First-principles data

Compound & Symmetry & Case & Functional & AMSET input longitudinal modulus [GPa] \\
\hline
Sr$_2$HgSn & Fm$\bar{3}$m & temperature: 600, bands: hse06, carriers: holes, doping: 19 & strained cells' stresses (r2SCAN) & 67 \\
GaAlO$_3$ & R$\bar{3}$ & temperature: 300, bands: hse06, carriers: electrons, doping: 19 & strained cells' stresses (r2SCAN) & 414 \\
ordered Sn$_{0.5}$Ge$_{0.5}$Te & R3m & temperature: 600, bands: hse06, carriers: holes, doping: 19 & strained cells' stresses (r2SCAN) & 57 \\
Ru2ZrSi & Fm-3m & temperature: 900, carriers: holes, doping: 19 & r2SCAN & 387 \\
Au$_4$WO$_5$ & I4 & temperature: 600, bands: hse06, carriers: holes, doping: 19 & strained cells' stresses (r2SCAN+U) & 175 \\
CeBa3Se7 & #44 & - & strained cells' stresses (r2SCAN+rVV10) & 69 \\
Ba6N2Se3 & R-3c & temperature: 600, bands: hse06, carriers: holes, doping: 19 & strained cells' stresses (r2SCAN) & 68 \\
ordered Hg$_{0.5}$Zn$_{0.5}$Te & Pna2$_1$ & - & strained cells' stresses (r2SCAN) & 69 \\
MgSb2O4 & P42/mbc & temperature: 900, bands: hse06, carriers: holes, doping: 19 & strained cells' stresses (r2SCAN) & 91 \\
chalcopyrite BeSiN2 & I-42d & temperature: 300, bands: hse06, carriers: holes, doping: 19 & strained cells' stresses (r2SCAN) & 489 \\
K$_4$ZnGa$_{12}$P$_{10}$ & I$\bar{4}$3m & temperature: 600, bands: hse06, carriers: electrons, doping: 19 & strained cells' stresses (r2SCAN) & 130 \\
TlCuHfS$_3$ & P2$_1$/m & temperature: 900, bands: hse06, carriers: electrons, doping: 19 & strained cells' stresses (r2SCAN) & 78 \\
Sr$_2$Sn & Pnma & temperature: 600, bands: hse06, carriers: electrons, doping: 19 & strained cells' stresses (r2SCAN) & 48 \\
KTl$_3$Cu$_4$O$_4$ & C2 & temperature: 300, bands: hse06, carriers: holes, doping: 19 & strained cells' stresses (r2SCAN+U) & 42 \\
MgSb2Te4 & R-3m & temperature: 600, bands: hse06, carriers: holes, doping: 19 & strained cells' stresses (r2SCAN+rVV10) & 59 \\
ThIrSb & F$\bar{4}$3m & temperature: 900, bands: hse06, carriers: holes, doping: 19 & strained cells' stresses (r2SCAN) & 186 \\
MgZn$_2$Sb$_3$ & P2$_1$/c & temperature: 600, bands: hse06, carriers: holes, doping: 19 & strained cells' stresses (r2SCAN) & 74 \\
YAgTe$_2$ & P$\bar{4}$2$_1$m & temperature: 600, bands: hse06, carriers: holes, doping: 19 & strained cells' stresses (r2SCAN+rVV10) & 78 \\
Na2CuSb & Cmcm & temperature: 600, bands: hse06, carriers: holes, doping: 19 & strained cells' stresses (r2SCAN+rVV10) & 52 \\
Ca$_5$Sb$_2$Te$_2$ & Cmce & - & strained cells' stresses (r2SCAN+rVV10) & 72 \\
TiAuAl & F$\bar{4}$3m & temperature: 300, bands: hse06, carriers: holes, doping: 19 & strained cells' stresses (r2SCAN) & 213 \\
Ga4SnSb2Te & I-42m & - & strained cells' stresses (r2SCAN+rVV10) & 92 \\
Mg$_2$GeTe$_4$ & Pnma & temperature: 900, bands: hse06, carriers: holes, doping: 19 & strained cells' stresses (r2SCAN) & 61 \\
Sr$_3$LaBi$_3$ & Cc & - & strained cells' stresses (r2SCAN+rVV10) & 68 \\
LiZr$_2$RhIrCuSn$_2$ & R3m & - & strained cells' stresses (r2SCAN+rVV10) & 227 \\
Cs2KSb & P63/mmc & temperature: 600, bands: hse06, carriers: holes, doping: 19 & strained cells' stresses (r2SCAN+rVV10) & 21 \\
AgGaSi$_2$As$_2$P$_2$ & C2 & temperature: 300, carriers: holes, doping: 19 & r2SCAN & 145 \\
Ag3Sn2Ge3P6 & I-43m & temperature: 900, bands: hse06, carriers: electrons, doping: 19 & strained cells' stresses (r2SCAN) & 119 \\
InGaTe$_3$Se$_2$ & Cm & temperature: 300, bands: hse06, carriers: electrons, doping: 19 & strained cells' stresses (r2SCAN) & 27 \\
MgPo & F$\bar{4}$3m & - & strained cells' stresses (r2SCAN+rVV10) & 48 \\
CdGe$_6$Te$_7$ & R3m & - & strained cells' stresses (r2SCAN+rVV10) & 65 \\
ordered In$_{0.25}$Ga$_{0.75}$N & Cm & - & strained cells' stresses (r2SCAN) & 300 \\